Compound  Case  Method  Remark  Result
bare Ru(0001) surface  C atom (in C14H16Ru; bonded to 2 H and 2 C; one of 2 alike) of reacted Ru(EtCp)2 (split into C14H16Ru (on Ru) and 2 × H (on Ru)), 0.99 nm⁻² coverage  RPBE ΔSCF on r2SCAN+rVV10 geometries  not checked against measurements; other products may be lower; the hole is probably overscreened in this small cell; a charge-transfer final state, so the main line may lie higher  core-level C 1s binding-energy shift (relative to C bonded to 2 H and 2 C in gaseous Ru(EtCp)2, after adding the adsorbate-free surface's work function) 0.22 eV
dried a-SiO₂ with strained, exposed Si atoms and 1.4 free OH groups per nm²  C atom (bonded to 3 H and C) of intact adsorbed acetic acid, 0.69 nm⁻² coverage  HSE06 ΔSCF on r2SCAN+rVV10 geometries  not checked against measurements; one small patch, and a learned potential made the glass; the surface is metastable, as it has a lower form; at best metastable, as a reacted form is lower  C 1s binding energy shift relative to C bonded to 3 H and C in gas-phase AcOH 0.86 eV
bare Mo(110) surface  C atom (bonded to 3 H and C; C-C 1.52 Å) of intact adsorbed ZnEt2, 0.89 nm⁻² coverage  r2SCAN ΔSCF on r2SCAN+rVV10 geometries  not checked against measurements; at best metastable, as a reacted form is lower  C 1s core-level shift vs. C bonded to 3 H and C in gaseous DEZ (adsorbate-free surface work function added) -1.23 eV; initial-state part of the C 1s shift (relative to C bonded to 3 H and C in gaseous ZnEt2, after adding the adsorbate-free surface's work function) 1.56 eV; final-state (screening) part of the C 1s shift (relative to C bonded to 3 H and C in gaseous ZnEt2, after adding the adsorbate-free surface's work function) -2.79 eV
clean Si(100)-p(2×2) with buckled dimers  C atom (bonded to 3 H and N; one of 8 alike) of intact adsorbed Ti(NMe2)4, 0.85 nm⁻² coverage  HSE06 ΔSCF on r2SCAN+rVV10 geometries  not checked against measurements; partly dissociated, with a bond stretched by over 18%  C 1s CLS vs. C bonded to 3 H and N in gaseous tetrakis(dimethylamido)titanium(IV) -0.07 eV
pristine α-Al₂O₃(0001)  C atom (bonded to 3 H and N; one of 4 alike) of intact adsorbed SiMe2(NMe2)2, 0.73 nm⁻² coverage  r2SCAN ΔSCF on r2SCAN+rVV10 geometries  not checked against measurements; at best metastable, as a reacted form is lower  C 1s core-level shift with respect to C bound to 3 H and N in gaseous bis(dimethylamino)dimethylsilane 0.40 eV; initial-state shift ΔE_init(C 1s) relative to C bonded to 3 H and N in a free SiMe2(NMe2)2 molecule 1.34 eV; core-hole screening component of the C 1s XPS chemical shift (relative to C with 3 H and one N as bonded neighbors in SiMe2(NMe2)2 vapor) -0.94 eV
Ir(111)-(2×2) with 0.25 ML of O in fcc sites  C atom (in C2F3O2; bonded to 2 O and C) of reacted CF3COOH (split into C2F3O2 (on Ir) and H (on O)), 0.98 nm⁻² coverage  RPBE ΔSCF on r2SCAN+rVV10 geometries  not checked against measurements; other products may be lower  work-function-corrected C 1s BE shift (adsorbate-free surface Φ added) relative to C bonded to 2 O and C in gas-phase CF₃COOH -3.37 eV
a-HfO₂ with OH coverage of 6.7 nm⁻²  C atom (bonded to 3 H and N; one of 6 alike) of intact adsorbed HfCp(NMe2)3, 0.84 nm⁻² coverage  r2SCAN ΔSCF on r2SCAN+rVV10 geometries  not checked against measurements; one small patch, and a learned potential made the glass; at best metastable, as a reacted form is lower; a bond of the surface opens  BE(C 1s) − BE(C 1s of C bound to 3 H and one N in gas-phase HfCp(NMe2)3) -0.73 eV; initial-state contribution to the C 1s core-level shift relative to C bonded to 3 H and N in gas-phase HfCp(NMe2)3 0.06 eV; core-hole screening contribution to the C 1s BE shift (referenced to C with 3 H and one N as bonded neighbors in HfCp(NMe2)3 vapor) -0.79 eV